A Cl dopant on a S site (Cl_S) in PbS (lead sulfide) (space group Pnma) was studied in a hydrogen-like model (on r2SCAN+rVV10's band mass) (remark: a hydrogen-like estimate), where its defect donor level below the conduction band edge equals 0.00 eV and its depth of the deepest CTL from the closest band edge equals 0.00 eV.
A Se interstitial (Se_i) in SiB3 (silicon triboride) (space group Imma) was studied in r2SCAN, against HSE06's band edges, where its defect donor level below the conduction band edge equals 1.13 eV and its depth of the deepest CTL from the closest band edge equals 1.05 eV.
A N dopant on an O site (N_O) in Li5TaO5 (space group C2/m) was studied in r2SCAN, against HSE06's band edges, where its defect donor level below the conduction band edge equals 3.81 eV, its depth of the deepest CTL from the closest band edge equals 1.83 eV and its dopant acceptor ionisation energy from the valence-band edge equals 1.83 eV.
Within r2SCAN, against HSE06's band edges, Ni on Bi's site in Bi12SnO20 (space group I23) is found to have a defect donor level below the conduction band edge of 2.82 eV, an acceptor level above the VBM of 1.08 eV and a depth of the deepest CTL from the closest band edge of 1.08 eV.
Within r2SCAN, against HSE06's band edges, an O-on-Mg antisite (O_Mg) in forsterite (magnesium orthosilicate) is found to have a defect donor level below the conduction band edge of 5.46 eV, an acceptor level above the VBM of 1.81 eV and a depth of the deepest CTL from the closest band edge of 3.11 eV.
Within r2SCAN, against HSE06's band edges, a Co dopant on a Ge site (Co_Ge) in calcium metagermanate wollastonite is found to have a defect donor level below the conduction band edge of 4.39 eV, an acceptor level above the VBM of 2.69 eV and a depth of the deepest CTL from the closest band edge of 2.69 eV.
A P interstitial (P_i) in MgTa2N4 (space group Cmcm) was studied in a hydrogen-like model (on r2SCAN's band mass) (remark: a hydrogen-like estimate), where its defect donor level below the conduction band edge equals 0.00 eV and its depth of the deepest CTL from the closest band edge equals 0.03 eV.
Within r2SCAN+rVV10, against HSE06's band edges, a Sc dopant on a Ti site (Sc_Ti) in Pb2Ti3O8 (space group C2/m) is found to have a defect donor level below the conduction band edge of 2.60 eV, an acceptor level above the VBM of 0.22 eV and a depth of the deepest CTL from the closest band edge of 0.22 eV.
Within a hydrogen-like model (on r2SCAN+rVV10's band mass), a P interstitial (P_i) in ordered In0.75Ga0.25Sb (space group I-42m) (remark: a hydrogen-like estimate) is found to have a defect donor level below the conduction band edge of 0.00 eV and a depth of the deepest CTL from the closest band edge of 0.00 eV.
Within r2SCAN, against HSE06's band edges, a Ni dopant on a Mg site (Ni_Mg) in MgV2O6 (magnesium metavanadate) (space group C2/m) is found to have a defect donor level below the conduction band edge of 3.00 eV, an acceptor level above the VBM of 3.60 eV, a depth of the deepest CTL from the closest band edge of 1.22 eV, a defect PL peak position of 2.26 eV and a classical barrier for nonradiative carrier capture of 1.71 eV.
Within a hydrogen-like model (on r2SCAN's band mass), a Be interstitial (Be_i) in LN-type zinc metastannate (remark: a hydrogen-like estimate) is found to have a defect donor level below the conduction band edge of 0.01 eV and a depth of the deepest CTL from the closest band edge of 0.05 eV.
Within r2SCAN, against HSE06's band edges, interstitial Li in B-Nb2O5 (space group C2/c) is found to have a defect donor level below the conduction band edge of 0.17 eV and a depth of the deepest CTL from the closest band edge of 0.17 eV.